{"formula": "HF2⁻ attack, with NH4⁺, on the Si-Si bond of Si(OH)-Si in water, at a corner site of a ten-atom Si cluster capped with H that models a Si(111) surface", "case": "with 3 extra water molecules treated explicitly, 1 mol L⁻¹ preassembled etchant, via an associative pathway", "xc": "LC-ωPBE-D3(BJ)/SMD//B3LYP-D4", "remark": "this method missed its lab check", "effective activation Gibbs energy at 25 °C (maximum rise above the lowest preceding minimum, reactants included) [kJ mol⁻¹]": 95.0, "log10(k_Eyring/s⁻¹) per bond at 25 °C with 1 mol/L pre-associated etchant": -3.8}
{"formula": "aqueous cleavage of the Ge-Ge bond of Ge(OH)-Ge at a corner of a ten-atom cage cut from germanium and capped with H, as on a (111) face (a cluster model of germanium) by water", "case": "microsolvated by 3 additional waters, in pure water, direct adduct-free channel, not the lowest channel located", "xc": "PBE0-D3(BJ)/SMD//B3LYP-D4", "remark": "this method missed its lab check; rough, as a constrained structure stands in for a saddle; ωB97M-V's barriers for Ge and SiGe are far above those from measured etch rates", "effective activation Gibbs energy at 25 °C (maximum rise above the lowest preceding minimum, reactants included) [kJ mol⁻¹]": 142.3}
{"formula": "In–O bond cleavage by HCl in the indium silicate cluster model In(OH)2(H2O)-OSi(OH)3 in aqueous solution", "case": "3 extra explicit H2O, [etchant] = 1 M (pre-associated), not the lowest path found, metal first coordinates the incoming group", "xc": "ωB97M-V/SMD//B3LYP-D4", "remark": "this method missed its lab check; the metal has fewer neighbors than in many solids, so may react far more easily than its film; the metal may hold too few waters; ωB97M-V's barriers on metals are below measured ones; forms with a further bridge, which can be much lower, were left out", "effective activation Gibbs energy at 25 °C (maximum rise above the lowest preceding minimum, reactants included) [kJ mol⁻¹]": 38.2}
{"formula": "aqueous Sn-O scission with HF2⁻ as the etching species (SnF3-OSn(OH)3 cluster for SnO2)", "case": "+3 explicit H₂O, c(etchant) = 1 mol/L, metal first coordinates the entering group, alternative to the most favorable path found", "xc": "ωB97M-V/C-PCM//B3LYP-D4", "remark": "this method missed its lab check; the metal has fewer neighbors than in many solids, so may react far more easily than its film; the metal may hold too few waters; ωB97M-V's barriers on metals are below measured ones; forms with a further bridge, which can be much lower, were left out", "effective activation Gibbs energy at 25 °C (maximum rise above the lowest preceding minimum, reactants included) [kJ mol⁻¹]": 80.1}
{"formula": "strained SiO2 etching by H2F3⁻(aq) (ring cluster Si(OH)2O(SiH2O), Si-O bond broken at Si(OH)2-O)", "case": "3 additional explicit H₂O, etchant at 1 mol L⁻¹, associative reaction path", "xc": "LC-ωPBE-D3(BJ)/SMD//B3LYP-D4", "remark": "this method missed its lab check", "effective activation Gibbs energy at 25 °C (maximum rise above the lowest preceding minimum, reactants included) [kJ mol⁻¹]": 30.3, "base-10 logarithm of the per-bond Eyring rate in s⁻¹ at 25 °C and an etchant concentration of 1 mol L⁻¹": 7.5}
{"formula": "HF attack on the Si–H bond of SiF3-H in aqueous solution, with H3O⁺ present", "case": "with 3 extra water molecules treated explicitly, 1 mol L⁻¹ preassembled etchant, via an associative pathway", "xc": "LC-ωPBE-D3(BJ)/SMD//B3LYP-D4", "remark": "this method missed its lab check", "effective activation Gibbs energy at 25 °C (maximum rise above the lowest preceding minimum, reactants included) [kJ mol⁻¹]": 76.5, "log10(k_Eyring/s⁻¹) per bond at 25 °C with 1 mol/L pre-associated etchant": -0.6}
{"formula": "aqueous-phase Si–N bond scission by H3PO4 + H3O⁺ in the SiCN model cluster Si(CH2SiH3)(OH)2-NHSiH3", "case": "with 3 extra water molecules treated explicitly, 1 mol L⁻¹ preassembled etchant, via an associative pathway", "xc": "ωB97M-V/C-PCM//B3LYP-D4", "remark": "this method missed its lab check; ωB97M-V's Si-N barriers are far below those from measured etch rates", "effective activation Gibbs energy at 25 °C (maximum rise above the lowest preceding minimum, reactants included) [kJ mol⁻¹]": 51.0, "log10(k_Eyring/s⁻¹) per bond at 25 °C with 1 mol/L pre-associated etchant": 3.9}
{"formula": "hydrolytic cleavage of the tungsten–oxygen bond of the WO3 model compound WO2(OH)-OWO2OH by H2O in an aqueous medium", "case": "+2 explicit H2O, pure H2O, hydrolysis", "xc": "ωB97M-V/C-PCM//B3LYP-D4", "remark": "this method missed its lab check; rough, as its top isn't a saddle; the metal has fewer neighbors than in many solids, so may react far more easily than its film; the metal may hold too few waters; ωB97M-V's barriers on metals are below measured ones; forms with a further bridge, which can be much lower, were left out", "effective activation Gibbs energy at 25 °C (maximum rise above the lowest preceding minimum, reactants included) [kJ mol⁻¹]": 23.0, "log10 of the reaction rate per bond in 1/s from the Eyring equation for pure water at 25 °C": 8.8}
{"formula": "Si–Si bond cleavage by aqueous OH⁻ at the (111)-like Si(OH)-Si corner site of the H-terminated Si10 cage cluster", "case": "3 additional explicit H₂O, etchant at 1 mol L⁻¹, associative reaction path", "xc": "PBE0-D3(BJ)/SMD//B3LYP-D4", "remark": "this method missed its lab check", "effective activation Gibbs energy at 25 °C (maximum rise above the lowest preceding minimum, reactants included) [kJ mol⁻¹]": 64.9, "base-10 logarithm of the per-bond Eyring rate in s⁻¹ at 25 °C and an etchant concentration of 1 mol L⁻¹": 1.4}
{"formula": "aqueous cleavage of the Ge-Si bond of GeH2-Si on an edge of a ten-atom cage cut from silicon and capped with H, as on a (100) face, with Si elsewhere (a cluster model of SiGe) by F⁻", "case": "plus 3 explicit H2O, etchant conc. 1 M, proceeding directly with no adduct on a path other than the lowest found", "xc": "ωB97M-V/SMD//B3LYP-D4", "remark": "this method missed its lab check; rough, as a constrained structure stands in for a saddle; ωB97M-V's barriers for Ge and SiGe are far above those from measured etch rates", "effective activation Gibbs energy at 25 °C (maximum rise above the lowest preceding minimum, reactants included) [kJ mol⁻¹]": 156.7}
{"formula": "aqueous cleavage of the Si-Si bond of SiH2-Si on an edge of a ten-atom silicon cage capped with H, as on a (100) face (a cluster model of silicon), by water (helped by H3PO4)", "case": "direct reaction in 1 M etchant without forming an adduct, 3 extra explicit solvent waters", "xc": "ωB97M-V/C-PCM//B3LYP-D4", "remark": "this method missed its lab check", "effective activation Gibbs energy at 25 °C (maximum rise above the lowest preceding minimum, reactants included) [kJ mol⁻¹]": 146.3, "base-10 logarithm of the per-bond Eyring rate in s⁻¹ at 25 °C and an etchant concentration of 1 mol L⁻¹": -12.8}
{"formula": "NH3-assisted oxidation by H2O2 in water of the Ge-Si bond in a GeH(OH)2-SiH3 cluster representing SiGe", "case": "1 mol dm⁻³ preassociated etchant, 3 further water molecules treated explicitly, oxidation in more than one elementary step", "xc": "r²SCAN-D4/SMD//B3LYP-D4", "remark": "this method missed its lab check; ωB97M-V's barriers for Ge and SiGe are far above those from measured etch rates", "effective activation Gibbs energy at 25 °C (maximum rise above the lowest preceding minimum, reactants included) [kJ mol⁻¹]": 39.0, "log10(k_Eyring/s⁻¹) per bond at 25 °C with 1 mol/L pre-associated etchant": 6.0}
{"formula": "Si–O bond cleavage by aqueous H2F3⁻ in the low-k organosilicate cluster model Si(CH3)2(OH)-OSi(OH)3", "case": "3 additional explicit H₂O, etchant at 1 mol L⁻¹, associative reaction path", "xc": "r²SCAN-D4/SMD//B3LYP-D4", "remark": "this method missed its lab check", "effective activation Gibbs energy at 25 °C (maximum rise above the lowest preceding minimum, reactants included) [kJ mol⁻¹]": 77.2, "base-10 logarithm of the per-bond Eyring rate in s⁻¹ at 25 °C and an etchant concentration of 1 mol L⁻¹": -0.7}
{"formula": "the aqueous cleavage of the Si-N bond of SiF3-NHSi(OH)3 (a cluster model of silicon nitride) by F⁻", "case": "3 further explicit waters, etchant at 1 mol/L, associative path", "xc": "PBE0-D3(BJ)/SMD//B3LYP-D4", "remark": "this method missed its lab check; ωB97M-V's Si-N barriers are far below those from measured etch rates", "effective activation Gibbs energy at 25 °C (maximum rise above the lowest preceding minimum, reactants included) [kJ mol⁻¹]": 44.2, "base-10 logarithm of the per-bond Eyring rate in s⁻¹ at 25 °C and an etchant concentration of 1 mol L⁻¹": 5.0}
{"formula": "aqueous In-O scission with H2PO4⁻ as the etching species (In(OH)2(H2O)-OIn(OH)2(H2O) cluster for In2O3)", "case": "+3 explicit H₂O, c(etchant) = 1 mol/L, metal first coordinates the entering group, alternative to the most favorable path found", "xc": "ωB97M-V/SMD//B3LYP-D4", "remark": "this method missed its lab check; the metal has fewer neighbors than in many solids, so may react far more easily than its film; the metal may hold too few waters; ωB97M-V's barriers on metals are below measured ones; forms with a further bridge, which can be much lower, were left out", "effective activation Gibbs energy at 25 °C (maximum rise above the lowest preceding minimum, reactants included) [kJ mol⁻¹]": 51.7}
{"formula": "hydrolytic cleavage of the silicon–oxygen bond of the SiO2 model compound Si(OH)F2-OSiH3 by H2O in an aqueous medium", "case": "microsolvated with 1 extra H2O, in neat H2O, associative (via adduct)", "xc": "ωB97M-V/SMD//B3LYP-D4", "remark": "this method missed its lab check", "effective activation Gibbs energy at 25 °C (maximum rise above the lowest preceding minimum, reactants included) [kJ mol⁻¹]": 63.6, "log10 of the reaction rate per bond in 1/s from the Eyring equation for pure water at 25 °C": 1.7}